First-principles data

- tetragonal (P42/nmc) Hf0.5Zr0.5O2 co-doped with 3.12 at.% Ge and 3.12 at.% Ti (cation basis), fully relaxed, single Hf15Zr15GeTiO64 SQS: r²SCAN (remark: not checked against measurements) shortest edge of the pseudocubic cell 5.066 Å, middle edge of the pseudocubic cell 5.071 Å, longest edge of the pseudocubic cell 5.229 Å
- gaseous LaI2(OH), name: hydroxodiiodolanthanum: binary-encounter-Bethe (BEB) theory on Hartree-Fock orbitals with an ωB97M-V threshold (remark: not checked against measurements; Hartree-Fock's electronic state may differ from DFT's) peak total electron-impact ionization cross section 17.5 Å², electron energy at the peak of the ionization cross section 58 eV
- wurtzite AlN with Li on 2.08% of the cation sites and Si on 4.17% of the cation sites, stress-free, one quasi-random Al45Si2LiN48 cell, single domain: PBEsol (remark: the same calculation in r2SCAN+rVV10 missed its lab check) piezoelectric constant d33 6.2 pm/V, piezoelectric constant d31 -2.6 pm/V, piezoelectric constant d15 -3.1 pm/V, piezoelectric constant d33,f of a clamped film (along c) 4.67 pm/V
- amorphous In2O3 (a-In2O3), O atom (bonded to 4 In at 2.11 to 2.26 Å), defect-free, melt-quenched sample 1: r²SCAN (remark: such values missed their lab check; a learned potential made the glass) quadrupole coupling C_Q of ¹⁷O 1.70 MHz, field-gradient asymmetry η 0.64
- unsupported (-111) nanosheet comprising 5 cationic layers of m-ZrO2 (P21/c), under +1.5% biaxial strain, clean surfaces: LDA on r2SCAN+rVV10 geometries (remark: not checked against measurements) surface energy (mean of both faces, relative to the equally strained crystal) 1.35 J/m2, energy relative to the bulk monoclinic (P21/c) phase without strain 427.2 meV per cation, energy of the equally strained crystal that it was cut from relative to the bulk monoclinic (P21/c) phase without strain 42.7 meV per cation, magnitude of the difference between its faces' vacuum levels 0.00 eV
- SiFCH3* → CH3* + SiF* on Si-terminated tetragonal WSi2(112): rev-vdW-DF2 (remark: this method missed its lab check) activation barrier from the adsorbed reactant 1.21 eV
- amorphous SiO2 surface with an OH density of 4.1 nm⁻², HfCl4 adsorbed on a full inhibitor layer of tris(dimethylamino)(methyl)silane (bound by SiMe(NMe2)3 + H* → SiC5H15N2* + C2H7N; 1.4 per nm²), less one molecule per cell,, supercell area of 1.45 nm²: r2SCAN+rVV10 (remark: not checked against measurements; one patch of a glass that a learned potential made; the slab has a lower form) molecular adsorption energy (negative if bound) -1.48 eV
- Li and Zr co-doped wurtzite GaN (4.17% and 8.33% of cation sites, respectively), fully relaxed, single Ga42Zr4Li2N48 SQS: LDA (remark: not checked against measurements) longitudinal sound speed along c at open circuit 7.52 km/s
- adsorbed cyclo-C(CHCH)CCHCHCH on the (211) surface of iridium: r2SCAN+rVV10//rev-vdW-DF2 (remark: the same calculation in rev-vdW-DF2 missed its lab check) formation energy (against CH4(g) and H2(g)) 6.41 eV
- AlN(10-10) surface with every top-layer Al capped by one NH2 and every top-layer N capped by one H, reaction N-H* + SiH2Cl2 → N-SiH2Cl* + HCl (first ligand exchange), surface supercell of 0.93 nm²: transition-state theory on HSE06-D3(BJ)//r2SCAN+rVV10 (remark: r2SCAN+rVV10 missed its lab check on barriers; a barrierless path may exist; a higher saddle may lie on the way; the saddle may be that of another motion) log10 of the rate constant of crossing the barrier in s⁻¹ (from the adsorbed state, 400 °C) 3.4
- zinc blende aluminum phosphide in #216, interstitial Si, net charge +2 per defect, number density 1 x 10^20/cm^3, scattering by free charge carriers excluded: r2SCAN + T-matrix and Boltzmann transport (remark: this method missed its lab check on dopants that give free carriers; the defect's scattering is probably a little low; rough, as an atom is too loosely held to be harmonic) mean phonon-defect scattering rate from the force-constant change alone (1 THz) 3.4 ns⁻¹, mean phonon-defect scattering rate from the force-constant change alone (1.5 THz) 370 ns⁻¹, mean phonon-defect scattering rate from the force-constant change alone (2 THz) 120 ns⁻¹, mean phonon-defect scattering rate from the force-constant change alone (3 THz) 50 ns⁻¹, mean phonon-defect scattering rate from the force-constant change alone (4 THz) 110 ns⁻¹, mean phonon-defect scattering rate from the force-constant change alone (6 THz) 94 ns⁻¹
- Al at a Σ = 13 (31-40)[0001] symmetric tilt GB in hexagonal close-packed Ru, Ru-site substitution, d = 2.5 Å from the GB plane, GB area per solute 0.83 nm²: r²SCAN (remark: this method missed its lab check) segregation energy from a substitutional site in bulk Ru (negative if bound) -0.28 eV
- monoclinic P21/c phase of ZrO2 with 6.25 cat.% Al, a compensating O-vacancy site fraction of 1.56% and an uncompensated one of 1.56%, fully relaxed, single Zr30Al2O62 SQS: r2SCAN+rVV10 monoclinic angle 99.3 degrees, volume per cation site 34.72 Å³
- gaseous borazine: binary-encounter-Bethe (BEB) theory on Hartree-Fock orbitals with an ωB97M-V threshold (remark: not checked against measurements) peak total electron-impact ionization cross section 12.1 Å², electron energy at the peak of the ionization cross section 78 eV
- gas-phase DEA pathway of HfF(OH)3 with HfF(OH)2⁻ as the ionic fragment and OH as the neutral fragment: PBE0-D3(BJ)//ωB97X-D3(BJ) (remark: not checked against measurements) thermochemical threshold energy at 0 K 4.89 eV
- NF3 + O channel of gas-phase F3NO dissociation: ωB97M-V//ωB97X-D3(BJ) (remark: not checked against measurements) bond dissociation energy at 0 K 2.89 eV
- Yb-substituted GaN in the zinc blende structure, with an Yb cation site fraction of 33.3%, fully relaxed, single Ga32Yb16N48 SQS: r2SCAN+rVV10 mean Bader charge of Ga 1.61 e, mean Bader charge of Yb 1.91 e, mean Bader charge of N -1.71 e
- amorphous In-Zn-O with In:Zn = 1:5, O atom (neighbours Zn at 1.93 Å (which has 4 O), Zn at 2.00 Å (4 O), In at 2.10 Å (5 O), Zn at 2.16 Å (5 O); 2.53 Å from the defect) at an O vacancy (charge +2; the missing O was bonded to 3 In and 2 Zn; nearest metals In at 2.5 Å, In at 2.5 Å, Zn at 2.5 Å, In at 2.6 Å and Zn at 2.7 Å): r²SCAN (remark: such values missed their lab check; a learned potential made the glass) quadrupole coupling C_Q of ¹⁷O 2.91 MHz, field-gradient asymmetry η 0.45
- MnOF + F⁻ channel of DEA to gaseous MnOF2: CCSD(T)//ωB97X-D3(BJ) (remark: not checked against measurements; some of this molecule's thresholds have a large triples correction; spin-contaminated) thermochemical threshold energy at 0 K 0.92 eV
- amorphous Ga-Zn-O with Ga:Zn = 1:2, O atom (bonded to 1 Ga and 3 Zn at 1.85 to 2.17 Å), defect-free, melt-quenched sample 2: r²SCAN (remark: such values missed their lab check; a learned potential made the glass) quadrupole coupling C_Q of ¹⁷O 2.40 MHz, field-gradient asymmetry η 0.71
- first intermediate in the aqueous cleavage of the Si-N bond of SiF3-NHSiH3 (a cluster model of silicon nitride) by HF with H3PO4, 3 further explicit waters, etchant at 1 mol/L, its parts already together, associative path; at this point: adduct: B3LYP-D4/C-PCM Si-N distance (bond to the leaving group) 1.740 Å
- one N atom replacing one O atom in a-InGaZnO4, at an O site originally bonded to Ga at 1.88 Å, Zn at 2.06 Å, Ga at 2.15 Å, In at 2.18 Å: HISS (remark: a learned potential made the glass; not checked against measurements, and a related check on crystals missed; a single hole may be bound too weakly; one site in one model; may include the glass's own relaxation; includes a lasting rearrangement of the glass) transition level below conduction band (+1/0) 1.60 eV, transition level above valence band (+1/0) 1.66 eV
- purple plague in #225, fluorite structure, uniaxial tension along [110], all other stress components relaxed: r²SCAN shortest Au-Al distance (among the unstrained crystal's neighbours, at the highest stress) 2.57 Å, longest Au-Al distance (among the unstrained crystal's neighbours, at the highest stress) 2.84 Å, shortest Al-Al distance (among the unstrained crystal's neighbours, at the highest stress) 2.71 Å, longest Al-Al distance (among the unstrained crystal's neighbours, at the highest stress) 3.26 Å
- Mo(CO)6 adsorbed on Si(100)-(2×1) with one OH and one H per dimer, all OH on the same side of the row, non-dissociative adsorption, θ = 0.85 nm⁻²: CCSD(T)-corrected RPA+rSE//r2SCAN+rVV10 (remark: not checked against measurements) adsorption energy (negative if bound) -0.46 eV